Calculated properties

1. single adatom of Co on Mo(110) with one quarter of its top-layer sites taken by Mg: r2SCAN+rVV10 (remark: functionals disagree on its spin; the added element's arrangement is assumed) nearest-neighbor Mo distance at the lowest-energy site 2.45 Å, elevation above the unadsorbed surface's outermost atom at the energetically lowest site 1.13 Å, Bader charge at the lowest-energy site -0.50 e, absolute Hirshfeld spin moment of the adatom at its most stable site 1.98 Bohr magnetons